First-principles data

crystal, space group, case, theory, remark, result
P substituting for Al at the IrAl(110)/Ta-terminated WC-type TaN(0001) coincidence interface, -, "most open Al site, solute density 1/1.14 nm⁻², coincidence cell 9:16, twist 5.9°, ε(TaN) = -0.4%, -4.2%", DFT (r2SCAN), "not checked against measurements; an idealized interface, with no sites tried inside the TaN", ΔE_seg from a substitutional site in bulk IrAl (negative = attractive) -1.91 eV
O-site vacancy in the amorphous phase of SnO₂, -, "Fermi level at the conduction band edge, relative to ½O₂", hybrid DFT (HSE06), "a learned potential made the glass; not checked against measurements; some of its traps are shallow in r2SCAN, and may ionise in a larger cell; at some sites another trap is over 1 eV lower", "standard deviation of the formation energy over sites, charge state 0 0.98 eV"
amorphous 3:1:1 indium-gallium-zinc oxide, -, "O atom (bonded to 2 In and 1 Ga; 3.56 Å from the defect) at an O vacancy (charge +2; the missing O was bonded to 3 In and 1 Zn; nearest metals In at 2.5 Å, In at 2.6 Å, Zn at 2.7 Å, In at 2.9 Å and In at 3.4 Å)", DFT (r2SCAN), "not checked against measurements; a learned potential made the glass; without the cell's charged background, about 0.2 eV higher per unit of positive charge; with the core hole its sign may differ", "O 1s binding energy shift in the initial-state approximation, relative to the O mean in the pristine film 0.19 eV; O 1s binding energy shift without final-state effects, relative to the same atom in the absence of the defect 0.17 eV"
4H-SiC, "P6₃mc, no. 186", "vanadium substitutional on silicon neighboring antisite carbon on the silicon sublattice, 4H polytype, charge -1, spin 1, on the quasi-cubic site of Si and the quasi-cubic site of Si, about C1 symmetry, nucleus: V with 4 C at 2.01 to 2.05 Å, part of the defect and with the most spin", r2SCAN on HSE06 geometries, not checked against measurements, eQV_zz/h (⁵¹V) -2.45 MHz
clean (1̄11) face of ZrO₂ in the monoclinic phase, -, "Cl atom (bonded to Al) of intact adsorbed AlCl3, adsorbed at an areal density of 0.75/nm²", HSE06 ΔSCF on r2SCAN+rVV10 geometries, "its lab check passed, but had no case like this; at best metastable, as a reacted form is lower", "Cl 2p3/2 binding energy (referenced to the vacuum level of the adsorbate-free surface, calibrated to one measured line) 204.02 eV"
bare W(110), -, "band of the bend of CH bonded to two C and two W (mixed with the bend of CH bonded to two C and W; C-C stretch of CH bonded to two C and W; the 2nd highest in wavenumber of 5 such; one mode per cell) at the reacting site after the step RuCp2 → Ru(C5H5)* + C5H5*, 1.1 nm² cell", r2SCAN+rVV10, not checked against measurements; the product may have lower forms, I_IR per cell (E ⊥ surface) 0.2 km/mol
MoF₆_ads + H_ads → MoF₅_ads + HF_ads on mixed Mo/Si-terminated tetragonal MoSi₂(110), -, -, harmonic transition-state theory on rev-vdW-DF2, "this method missed its lab check on barriers; the saddle is only one stage's, and another may be higher; a lower path, on which other bonds change too, may exist; DFT didn't follow the whole path; the saddle is mainly another motion than the bond's breaking", "log10 k_fwd (s⁻¹ per site, unit coverages) at 200 °C -1.5; log10 k_fwd (s⁻¹ per site, unit coverages) at 300 °C 1.3; log10 k_fwd (s⁻¹ per site, unit coverages) at 400 °C 3.2; log10 of the reverse reaction rate per site in s⁻¹ at unit coverages and 300 °C -5.2"
gaseous CF3SH, -, name: trifluoromethanethiol, binary-encounter-Bethe (BEB) theory on G0W0 levels//ωB97X-D3(BJ), this method missed its lab check, σ_max (total electron-impact ionization) 8.46 Å²
reaction Al(hfac)(CH3)2* → Al(hfac)(CH3)* + CH3* on Al/Cu-terminated θ-CuAl2(101), -, hfac: hexafluoroacetylacetonate, harmonic transition-state theory on optB88-vdW//rev-vdW-DF2, "the same calculation in rev-vdW-DF2 missed its lab check on barriers; the barrier may be far too high, as the top wasn't joined to the reactant; no saddle, as the path falls straight to the products", log10 k_f(200 °C) in s⁻¹ 2.2; log10 k_f(300 °C) in s⁻¹ 3.9; log10 k_f(400 °C) in s⁻¹ 5.2; log10 of the reverse reaction rate per site in s⁻¹ at unit coverages and 300 °C 0.0; reactive sticking coefficient at 300 °C (log10) 0.0
alpha-Al₂O₃, -, "copper–carbon defect pair (Cuᵢ–C_O), lowest-energy configuration for each charge state", hybrid DFT (HSE06), not checked against measurements, relaxation volume ΔV_rel of the 0 charge state 15.8 Å^3
non-defective Ga-O bond near the Al₂O₃-on-GaN(0001) interface, -, "0.1 Å into the amorphous Al2O3 from interface 1, the Ga face, (0001), of GaN against Al2O3, total charge 0, reaction: Ga-O + H2O → Ga-OH + H-O", DFT (r2SCAN), one path at one site in one model; an end point may not be fully relaxed; not checked against measurements, energy change of the reaction (products minus reactants) 0.00 eV
amorphous 1:3:6 indium-gallium-zinc oxide, -, "Zn atom (bonded to 4 O; 2.76 Å from the defect) at an O vacancy (charge +2; the missing O was bonded to 1 Ga and 3 Zn; nearest metals Zn at 2.0 Å, Zn at 2.5 Å, Zn at 2.8 Å, Zn at 2.8 Å and Ga at 3.0 Å)", LAK on r2SCAN geometries, such values missed their lab check; a learned potential made the glass; includes a lasting rearrangement of the glass, C_Q(⁶⁷Zn) 25.1 MHz
near-interface oxygen interstitial in SiO₂/4H-SiC(112̄0), -, "3.5 Å into the amorphous SiO2 from interface 1, bonded to 1 O + 1 Si at charge +1, bonded to 2 Si at charge -2, Fermi level at the VBM of 4H-SiC, against O2 molecules", hybrid DFT (HSE06), one site in one model; not converged with the cell's size; not checked against measurements, defect formation energy in charge state +1 2.61 eV; defect formation energy in charge state 0 1.56 eV
bare monoclinic HfO2(001), -, "F atom (bonded to C) of intact adsorbed CHF3, coverage 0.95 per nm²", PBEsol ΔSCF on r2SCAN+rVV10 geometries, "not checked against measurements; the surface is metastable, as it has a lower form; a bond of the surface opens", F 1s core-level shift (CLS) from the line of F bound to C in gas-phase CHF₃ 0.54 eV
decomposition of chemisorbed or physisorbed AlF₂ to surface-bound AlF and F on Al/Ru-terminated RuAl(110), -, -, rev-vdW-DF2, this method missed its lab check, activation barrier relative to the adsorbed reactant 0.45 eV
SiF adsorbed on Ir(100), -, -, r2SCAN+rVV10//rev-vdW-DF2, the same calculation in rev-vdW-DF2 missed its lab check, E_f [HF(g)/SiH₄(g)/H₂(g) reference] -4.55 eV